At the transition-state theory with Eckart tunneling on r²SCAN-D4//ωB97X-D3(BJ) level, the gas-phase reaction NH3 + SiH(NH2)3 → H2 + Si(NH2)4 (second reactant: a molecular model of a hydride on nitride; surface modeled: silicon nitride) (remark: not checked against measurements) shows a log10 k_HPL at 100 °C (k in cm³/molecule/s) of -31.1, a log10 k_HPL at 200 °C (k in cm³/molecule/s) of -27.7, a log10 k_HPL at 300 °C (k in cm³/molecule/s) of -25.3 and a log10 k_HPL at 400 °C (k in cm³/molecule/s) of -23.6. At the transition-state theory with Eckart tunneling on PBE0-D3(BJ)//ωB97X-D3(BJ) level, the vapor-phase conversion of Ru(CO)4 into Ru(SiH2Cl)Cl(CO)4 via SiH2Cl2 oxidative addition (remark: the same calculation in ωB97M-V missed its lab check on rates; overstated, as the saddle lies below the reactants; may be far slower at low pressure) shows a log10 k_HPL at 100 °C (k in cm³/molecule/s) of -15.4, a log10 k_HPL at 200 °C (k in cm³/molecule/s) of -15.4, a log10 k_HPL at 300 °C (k in cm³/molecule/s) of -15.3 and a log10 k_HPL at 400 °C (k in cm³/molecule/s) of -15.3. According to transition-state theory with Eckart tunneling on PW6B95-D3(BJ)//ωB97X-D3(BJ), the gas-phase abstraction MoO2(acac)2 + H → MoO2(CH3C(O)CHC(CH2)O)(acac) + H2 (acac: acetylacetonate) (remark: not checked against measurements) has a log10 k_HPL at 100 °C (k in cm³/molecule/s) of -13.3, a log10 k_HPL at 200 °C (k in cm³/molecule/s) of -12.8, a log10 k_HPL at 300 °C (k in cm³/molecule/s) of -12.5 and a log10 k_HPL at 400 °C (k in cm³/molecule/s) of -12.2. According to transition-state theory with Eckart tunneling on CCSD(T)//ωB97X-D3(BJ), the gas-phase protolysis SiH(CH3)3 + HI → SiHI(CH3)2 + CH4 (remark: the same calculation in ωB97M-V missed its lab check on rates; its basis overbinds saddles with such heavy atoms, so the barrier is probably too low) has a log10 k_HPL at 100 °C (k in cm³/molecule/s) of -33.7, a log10 k_HPL at 200 °C (k in cm³/molecule/s) of -29.4, a log10 k_HPL at 300 °C (k in cm³/molecule/s) of -26.5 and a log10 k_HPL at 400 °C (k in cm³/molecule/s) of -24.5. According to transition-state theory with Eckart tunneling on ωB97M-V//ωB97X-D3(BJ), the gas-phase reaction Si(OCH3)3(CH2CH2CH3) + Si(CH3)(OSiH3)3 → Si(CH3)(OCH3)2(CH2CH2CH3) + Si(OCH3)(OSiH3)3 (second reactant: a molecular model of a methyl; surface modeled: a low-k organosilicate) (remark: not checked against measurements) has a log10 k_HPL at 100 °C (k in cm³/molecule/s) of -47.8, a log10 k_HPL at 200 °C (k in cm³/molecule/s) of -41.6, a log10 k_HPL at 300 °C (k in cm³/molecule/s) of -37.5 and a log10 k_HPL at 400 °C (k in cm³/molecule/s) of -34.6. At the transition-state theory with Eckart tunneling on PW6B95-D3(BJ)//ωB97X-D3(BJ) level, vapor-phase SiH2 insertion into a bond of RhH(CO)4 producing Rh(SiH3)(CO)4 (remark: the same calculation in ωB97M-V missed its lab check on rates; a lower saddle may exist; overstated, as the saddle lies below the reactants; may be far slower at low pressure) shows a log10 k_HPL at 100 °C (k in cm³/molecule/s) of -9.4, a log10 k_HPL at 200 °C (k in cm³/molecule/s) of -9.3, a log10 k_HPL at 300 °C (k in cm³/molecule/s) of -9.4 and a log10 k_HPL at 400 °C (k in cm³/molecule/s) of -9.6. At the transition-state theory with Eckart tunneling on PW6B95-D3(BJ)//ωB97X-D3(BJ) level, the gas-phase ligand-exchange reaction Hf(CH3O)4 + AlH3 → HfH(CH3O)3 + AlH2(CH3O) (remark: not checked against measurements; in ωB97M-V at 300 °C it's limited by the products' separation, so only an upper bound; overstated, as the saddle lies below the reactants; the pair may be trapped as a complex) shows a log10 k_HPL at 100 °C (k in cm³/molecule/s) of -11.3, a log10 k_HPL at 200 °C (k in cm³/molecule/s) of -10.4, a log10 k_HPL at 300 °C (k in cm³/molecule/s) of -9.9 and a log10 k_HPL at 400 °C (k in cm³/molecule/s) of -9.6. At the transition-state theory with Eckart tunneling on r²SCAN-D4//ωB97X-D3(BJ) level, the gas-phase ligand exchange Ru(EtCp)(dmpd) + Al(CH3)3 → Ru(dmpd)(CH3) + Al(EtCp)(CH3)2 (dmpd: 2,4-dimethylpentadienyl) (remark: not checked against measurements; in ωB97M-V at 300 °C it's limited by the products' separation, so only an upper bound) shows a log10 k_HPL at 100 °C (k in cm³/molecule/s) of -39.6, a log10 k_HPL at 200 °C (k in cm³/molecule/s) of -32.9, a log10 k_HPL at 300 °C (k in cm³/molecule/s) of -28.5 and a log10 k_HPL at 400 °C (k in cm³/molecule/s) of -25.5. At the transition-state theory with Eckart tunneling on PW6B95-D3(BJ)//ωB97X-D3(BJ) level, vapor-phase SiCl2 insertion into a bond of SiCl4 producing Si2Cl6 (remark: the same calculation in ωB97M-V missed its lab check on rates; may be far slower at low pressure) shows a log10 k_HPL at 100 °C (k in cm³/molecule/s) of -21.0, a log10 k_HPL at 200 °C (k in cm³/molecule/s) of -19.6, a log10 k_HPL at 300 °C (k in cm³/molecule/s) of -18.8 and a log10 k_HPL at 400 °C (k in cm³/molecule/s) of -18.1. According to transition-state theory with Eckart tunneling on PW6B95-D3(BJ)//ωB97X-D3(BJ) (ωB97X-V for some structures), ligand exchange between RuCl4 and SiH3N(CH3)2 to give Ru(N(CH3)2)Cl3 and SiH3Cl in the gas phase (remark: not checked against measurements; a ground state's spin is unsure; overstated, as the saddle lies below the reactants) has a log10 k_HPL at 100 °C (k in cm³/molecule/s) of -12.0, a log10 k_HPL at 200 °C (k in cm³/molecule/s) of -12.8, a log10 k_HPL at 300 °C (k in cm³/molecule/s) of -13.3 and a log10 k_HPL at 400 °C (k in cm³/molecule/s) of -13.6. At the transition-state theory with Eckart tunneling on PW6B95-D3(BJ)//ωB97X-D3(BJ) level, the bimolecular gas-phase addition step CH4 + WO2Cl2 → W(CH3O)(OH)Cl2 (remark: not checked against measurements; needs a change of spin, so may be far slower; may be far slower at low pressure; a path in another spin may be far faster; strong spin-orbit coupling is left out) shows a log10 of the HPL rate coefficient (cm³ molecule⁻¹ s⁻¹) on the singlet PES at 100 °C of -65.5, a log10 of the HPL rate coefficient (cm³ molecule⁻¹ s⁻¹) on the singlet PES at 200 °C of -54.3, a log10 of the HPL rate coefficient (cm³ molecule⁻¹ s⁻¹) on the singlet PES at 300 °C of -47.1 and a log10 of the HPL rate coefficient (cm³ molecule⁻¹ s⁻¹) on the singlet PES at 400 °C of -41.9. At the transition-state theory with Eckart tunneling on PW6B95-D3(BJ)//ωB97X-D3(BJ) level, the gas-phase abstraction SiCl4 + CH3 → SiCl3 + CH3Cl shows a log10 k_HPL at 100 °C (k in cm³/molecule/s) of -27.9, a log10 k_HPL at 200 °C (k in cm³/molecule/s) of -24.6, a log10 k_HPL at 300 °C (k in cm³/molecule/s) of -22.4 and a log10 k_HPL at 400 °C (k in cm³/molecule/s) of -20.8. At the transition-state theory with Eckart tunneling on PBE0-D3(BJ)//ωB97X-D3(BJ) level, the gas-phase ligand exchange Ir(acac)(cod) + BH3 → IrH(cod) + BH2OC(CH3)(CHC(CH3)(O)) (acac: acetylacetonate, cod: 1,5-cyclooctadiene) (remark: not checked against measurements; overstated, as the saddle lies below the reactants; the pair may be trapped as a complex) shows a log10 k_HPL at 100 °C (k in cm³/molecule/s) of -9.3, a log10 k_HPL at 200 °C (k in cm³/molecule/s) of -9.2, a log10 k_HPL at 300 °C (k in cm³/molecule/s) of -9.3 and a log10 k_HPL at 400 °C (k in cm³/molecule/s) of -9.6. At the transition-state theory with Eckart tunneling on ωB97M-V//ωB97X-D3(BJ) level, the gas-phase reaction Si(CH3)3(NHSi(CH3)3) + Si(CH3)(OSiH3)3 → Si(CH3)4 + Si(CH3)3(NHSi(OSiH3)3) (second reactant: a molecular model of a methyl; surface modeled: a low-k organosilicate) (remark: not checked against measurements) shows a log10 k_HPL at 100 °C (k in cm³/molecule/s) of -52.0, a log10 k_HPL at 200 °C (k in cm³/molecule/s) of -45.0, a log10 k_HPL at 300 °C (k in cm³/molecule/s) of -40.4 and a log10 k_HPL at 400 °C (k in cm³/molecule/s) of -37.2. At the transition-state theory with Eckart tunneling on PBE0-D3(BJ)//ωB97X-D3(BJ) level, the gas-phase ligand exchange Ru(EtCp)2 + AlH3 → RuH(EtCp) + AlH2(EtCp) (remark: not checked against measurements; in ωB97M-V at 300 °C it's limited by the products' separation, so only an upper bound) shows a log10 k_HPL at 100 °C (k in cm³/molecule/s) of -43.8, a log10 k_HPL at 200 °C (k in cm³/molecule/s) of -35.7, a log10 k_HPL at 300 °C (k in cm³/molecule/s) of -30.4 and a log10 k_HPL at 400 °C (k in cm³/molecule/s) of -26.6. According to transition-state theory with Eckart tunneling on PW6B95-D3(BJ)//ωB97X-D3(BJ), the gas-phase ligand-exchange reaction SiHCl3 + SiH3N(CH3)2 → SiCl3N(CH3)2 + SiH4 (remark: not checked against measurements; part of the path wasn't followed, so the barrier may be higher) has a log10 k_HPL at 100 °C (k in cm³/molecule/s) of -26.8, a log10 k_HPL at 200 °C (k in cm³/molecule/s) of -24.5, a log10 k_HPL at 300 °C (k in cm³/molecule/s) of -23.0 and a log10 k_HPL at 400 °C (k in cm³/molecule/s) of -21.9. According to transition-state theory with Eckart tunneling on r²SCAN-D4//ωB97X-D3(BJ), the vapor-phase conversion of CuCl into CuHCl2 via HCl oxidative addition (remark: the same calculation in ωB97M-V missed its lab check on rates; needs a change of spin, so may be far slower; may be far slower at low pressure; a path in another spin may be far faster) has a log10 k_HPL (triplet pathway, T = 100 °C, k in cm³/molecule/s) of -35.2, a log10 k_HPL (triplet pathway, T = 200 °C, k in cm³/molecule/s) of -30.1, a log10 k_HPL (triplet pathway, T = 300 °C, k in cm³/molecule/s) of -26.7 and a log10 k_HPL (triplet pathway, T = 400 °C, k in cm³/molecule/s) of -24.4. According to transition-state theory with Eckart tunneling on PBE0-D3(BJ)//ωB97X-D3(BJ), the gas-phase protolysis Ir(EtCp)(chd) + HCl → Ir(chd)Cl + EtCpH (EtCpH: 1-ethylcyclopentadiene, chd: 1,3-cyclohexadiene) (remark: the same calculation in ωB97M-V missed its lab check on rates) has a log10 k_HPL at 100 °C (k in cm³/molecule/s) of -28.3, a log10 k_HPL at 200 °C (k in cm³/molecule/s) of -25.1, a log10 k_HPL at 300 °C (k in cm³/molecule/s) of -23.1 and a log10 k_HPL at 400 °C (k in cm³/molecule/s) of -21.6. At the transition-state theory with Eckart tunneling on PBE0-D3(BJ)//ωB97X-D3(BJ) level, vapor-phase SiH2 insertion into a bond of Ta(CH3)3Cl2 producing Ta(SiH2CH3)(CH3)2Cl2 (remark: the same calculation in ωB97M-V missed its lab check on rates; a lower saddle may exist; may be far slower at low pressure) shows a log10 k_HPL at 100 °C (k in cm³/molecule/s) of -15.0, a log10 k_HPL at 200 °C (k in cm³/molecule/s) of -14.6, a log10 k_HPL at 300 °C (k in cm³/molecule/s) of -14.3 and a log10 k_HPL at 400 °C (k in cm³/molecule/s) of -14.0. At the transition-state theory with Eckart tunneling on PW6B95-D3(BJ)//ωB97X-D3(BJ) level, the vapor-phase conversion of RhCl(CO)2 and SiH3 into Rh(CO)2 and SiH3Cl by an abstraction mechanism (remark: not checked against measurements; in ωB97M-V at 300 °C it's limited by collisions, so only an upper bound; overstated, as the saddle lies below the reactants) shows a log10 k_HPL at 100 °C (k in cm³/molecule/s) of -9.4, a log10 k_HPL at 200 °C (k in cm³/molecule/s) of -9.3, a log10 k_HPL at 300 °C (k in cm³/molecule/s) of -9.3 and a log10 k_HPL at 400 °C (k in cm³/molecule/s) of -9.2. According to transition-state theory with Eckart tunneling on PW6B95-D3(BJ)//ωB97X-D3(BJ) (ωB97X-V for some structures), the gas-phase ligand exchange MoF5 + Si2H6 → MoHF4 + SiH3SiH2F (remark: not checked against measurements) has a log10 k_HPL at 100 °C (k in cm³/molecule/s) of -20.2, a log10 k_HPL at 200 °C (k in cm³/molecule/s) of -19.0, a log10 k_HPL at 300 °C (k in cm³/molecule/s) of -18.2 and a log10 k_HPL at 400 °C (k in cm³/molecule/s) of -17.6. At the transition-state theory with Eckart tunneling on PW6B95-D3(BJ)//ωB97X-D3(BJ) level, the gas-phase ligand exchange GeCl4 + AlI3 → GeCl3I + AlClI2 (remark: not checked against measurements) shows a log10 k_HPL at 100 °C (k in cm³/molecule/s) of -18.9, a log10 k_HPL at 200 °C (k in cm³/molecule/s) of -18.1, a log10 k_HPL at 300 °C (k in cm³/molecule/s) of -17.6 and a log10 k_HPL at 400 °C (k in cm³/molecule/s) of -17.2. At the transition-state theory with Eckart tunneling on r²SCAN-D4//ωB97X-D3(BJ) level, the gas-phase reaction WF6 + Si(NH2)4 → W(NHSi(NH2)3)F5 + HF (second reactant: a molecular model of an amino group; surface modeled: silicon nitride) (remark: not checked against measurements; another of the model's groups binds in the highest saddle, which may lie too low) shows a log10 k_HPL at 100 °C (k in cm³/molecule/s) of -23.4, a log10 k_HPL at 200 °C (k in cm³/molecule/s) of -21.8, a log10 k_HPL at 300 °C (k in cm³/molecule/s) of -20.7 and a log10 k_HPL at 400 °C (k in cm³/molecule/s) of -19.9. According to transition-state theory with Eckart tunneling on r²SCAN-D4//ωB97X-D3(BJ), the gas-phase protolysis Ni(CH2CHCH2)Cp + HCl → NiCpCl + CH3CHCH2 (remark: the same calculation in ωB97M-V missed its lab check on rates; needs a change of spin, so may be far slower) has a log10 k_HPL (triplet pathway, T = 100 °C, k in cm³/molecule/s) of -25.7, a log10 k_HPL (triplet pathway, T = 200 °C, k in cm³/molecule/s) of -22.7, a log10 k_HPL (triplet pathway, T = 300 °C, k in cm³/molecule/s) of -20.7 and a log10 k_HPL (triplet pathway, T = 400 °C, k in cm³/molecule/s) of -19.3. According to transition-state theory with Eckart tunneling on PBE0-D3(BJ)//ωB97X-D3(BJ), the gas-phase reaction Al(CH3)3 + Si(OH)3(Si(OH)3) → Al(Si(OH)3)(CH3)2 + Si(OH)3(CH3) (second reactant: a molecular model of an oxygen vacancy, which is an Si-Si bond; surface modeled: silica) (remark: not checked against measurements; the pair has a much lower bound form, so the molecule may stay on the site instead; another of the model's groups binds in the highest saddle, which may lie too low) has a log10 k_HPL at 100 °C (k in cm³/molecule/s) of -23.7, a log10 k_HPL at 200 °C (k in cm³/molecule/s) of -22.1, a log10 k_HPL at 300 °C (k in cm³/molecule/s) of -21.1 and a log10 k_HPL at 400 °C (k in cm³/molecule/s) of -20.3. According to transition-state theory with Eckart tunneling on PW6B95-D3(BJ)//ωB97X-D3(BJ), the gas-phase protolysis MnCp2 + N2H4 → Mn(NH2NH)Cp + CpH (remark: the same calculation in ωB97M-V missed its lab check on rates; a ground state's spin is unsure) has a log10 k_HPL at 100 °C (k in cm³/molecule/s) of -24.9, a log10 k_HPL at 200 °C (k in cm³/molecule/s) of -22.6, a log10 k_HPL at 300 °C (k in cm³/molecule/s) of -21.0 and a log10 k_HPL at 400 °C (k in cm³/molecule/s) of -19.9. According to transition-state theory with Eckart tunneling on ωB97M-V//ωB97X-D3(BJ), the gas-phase ligand-exchange reaction Ga(CH3)3 + Si2H6 → GaH(CH3)2 + CH3SiH2SiH3 (remark: not checked against measurements) has a log10 k_HPL at 100 °C (k in cm³/molecule/s) of -30.9, a log10 k_HPL at 200 °C (k in cm³/molecule/s) of -27.4, a log10 k_HPL at 300 °C (k in cm³/molecule/s) of -25.2 and a log10 k_HPL at 400 °C (k in cm³/molecule/s) of -23.5. At the transition-state theory with Eckart tunneling on r²SCAN-D4//ωB97X-D3(BJ) level, the gas-phase reaction Al(CH3CH(CH3)O)(CH3)2 + cyclo[OSiH2OSiH2OSiH2] → Al(OSiH2OSiH2OSiH2OCH(CH3)2)(CH3)2 (second reactant: a molecular model of a siloxane ring of three Si; surface modeled: silica) (remark: not checked against measurements; overstated, as the saddle lies below the reactants) shows a log10 k_HPL at 100 °C (k in cm³/molecule/s) of -9.6, a log10 k_HPL at 200 °C (k in cm³/molecule/s) of -9.5, a log10 k_HPL at 300 °C (k in cm³/molecule/s) of -9.8 and a log10 k_HPL at 400 °C (k in cm³/molecule/s) of -10.5. At the transition-state theory with Eckart tunneling on r²SCAN-D4//ωB97X-D3(BJ) level, the gas-phase silylation ZnCl2 + SiH2Cl2 → Zn(SiHCl2)Cl + HCl (remark: not checked against measurements) shows a log10 k_HPL at 100 °C (k in cm³/molecule/s) of -32.7, a log10 k_HPL at 200 °C (k in cm³/molecule/s) of -28.6, a log10 k_HPL at 300 °C (k in cm³/molecule/s) of -25.9 and a log10 k_HPL at 400 °C (k in cm³/molecule/s) of -23.9. At the transition-state theory with Eckart tunneling on ωB97M-V//ωB97X-D3(BJ) level, the gas-phase abstraction Ir(MeCp)(cod) + H → Ir(cyclo[C(CH2)CHCHCHCH])(cod) + H2 (cod: 1,5-cyclooctadiene) (remark: not checked against measurements) shows a log10 k_HPL at 100 °C (k in cm³/molecule/s) of -15.2, a log10 k_HPL at 200 °C (k in cm³/molecule/s) of -14.4, a log10 k_HPL at 300 °C (k in cm³/molecule/s) of -13.8 and a log10 k_HPL at 400 °C (k in cm³/molecule/s) of -13.4. At the transition-state theory with Eckart tunneling on PBE0-D3(BJ)//ωB97X-D3(BJ) (ωB97X-V for some structures) level, the gas-phase reaction MoOF4 + SiH3OH → Mo(OSiH3)(OH)F4 (second reactant: a molecular model of a lone silanol, in its smallest model; surface modeled: silica) (remark: not checked against measurements) shows a log10 k_HPL at 100 °C (k in cm³/molecule/s) of -26.2, a log10 k_HPL at 200 °C (k in cm³/molecule/s) of -23.9, a log10 k_HPL at 300 °C (k in cm³/molecule/s) of -22.3 and a log10 k_HPL at 400 °C (k in cm³/molecule/s) of -21.2. According to transition-state theory with Eckart tunneling on PBE0-D3(BJ)//ωB97X-D3(BJ), the gas-phase reaction TiF4 + HCl → TiClF3 + HF (remark: the same calculation in ωB97M-V missed its lab check on rates) has a log10 k_HPL at 100 °C (k in cm³/molecule/s) of -19.1, a log10 k_HPL at 200 °C (k in cm³/molecule/s) of -17.7, a log10 k_HPL at 300 °C (k in cm³/molecule/s) of -16.8 and a log10 k_HPL at 400 °C (k in cm³/molecule/s) of -16.1.